Simulation summary

We ran DFT-HSE06 on a Si dangling bond (backed by one Ge, one O and one Si) near the interface of SiO2 on Si0.5Ge0.5(001) strained to Si (0.7 Å into the Si0.5Ge0.5 from interface 2, total charge +1, reaction: among the atoms of Si-H + H on an anion, a step that breaks O-H and forms H-H) (remark: one path at one site in one model; a more direct path may be much lower; the H2 is bound to the site; this method missed its lab check) and found that its transition state (TS) energy with the zero set at the non-interacting neutral dangling bond, gas-phase H2 and Si0.5Ge0.5 valence-band-edge hole is 0.49 eV.